{"formula": "Sn₃In₈NiMg₄As₁₆", "sg": "I-4m2", "xc": "r²SCAN+rVV10", "magnetic moment per atom [μB per atom]": 0.00}
{"formula": "vanadium indium nitride V₂InN", "sg": "P6₃/mmc", "xc": "DFT-r2SCAN", "magnetic moment per atom [μB per atom]": 0.00}
{"formula": "half-Heusler BiNiSc", "xc": "DFT-r2SCAN", "magnetic moment per atom [μB per atom]": 0.00}
{"formula": "PbSr₁₅Ge₁₆O₄₈", "sg": "Fm-3m", "xc": "r²SCANh", "magnetic moment per atom [μB per atom]": 0.00}
{"formula": "magnesium mercury palladium sulfide Mg₈Hg₃PdS₁₂", "sg": "P1", "xc": "DFT-r2SCAN", "magnetic moment per atom [μB per atom]": 0.00}
{"formula": "hafnium titanium nitride HfTi₅N₅", "sg": "Cm", "xc": "DFT-r2SCAN", "magnetic moment per atom [μB per atom]": 0.00}
{"formula": "Ti₃MnNd₃NaO₁₂", "sg": "P1", "xc": "DFT-HSE06", "remark": "4f moments left out", "magnetic moment per atom [μB per atom]": 0.00}
{"formula": "samarium bismuth oxide Sm₃BiO₆", "sg": "R-3", "xc": "r²SCAN+rVV10", "remark": "4f moments left out", "magnetic moment per atom [μB per atom]": 0.00}
{"formula": "sodium erbium indium bromide Na₂₄Er₇InBr₄₈", "sg": "P-1", "xc": "r²SCAN+rVV10", "remark": "4f moments left out", "magnetic moment per atom [μB per atom]": 0.00}
{"formula": "sodium palladium oxide NaPd₃O₄", "sg": "Pm-3n", "xc": "DFT-r2SCAN", "magnetic moment per atom [μB per atom]": 0.00}
{"formula": "barium strontium calcium oxide Ba₈Sr₂₃CaO₃₂", "sg": "P4/mmm", "xc": "PBE0", "magnetic moment per atom [μB per atom]": 0.00}
{"formula": "Y2GaTe", "sg": "P63/mmc", "xc": "r²SCAN+rVV10", "magnetic moment per atom [μB per atom]": 0.00}